Calculated properties

formula	symmetry	theory	electron band mass [m0]
AlCa2AgTe4	#121	r2SCAN+rVV10	0.22